DFT results

NiO(OH) (Cm); r²SCAN+U; largest atom-resolved magnetic moment 1.01 μB; magnetization 0.35 T; energy by which FM order is favored over the best competing order 3 meV per magnetic atom
HfZr16Si7 (I422), dilute Hf solute; r²SCAN (remark: with the Hf on Zr); dopant solution energy -0.24 eV; dissolution energy per dopant atom at saturation 0.02 eV; impurity relaxation volume Ω_rel -1.4 Å3; E_b (solute–vacancy) -0.01 eV
Mg4Ag3Tl (001) surface (P4/mmm), slab: large; r²SCAN; r²SCAN adsorption energy of H -0.078 eV
Nb2OsB2 (P4/mnc), (212) surface; r²SCAN; surface energy 2.9 J m⁻²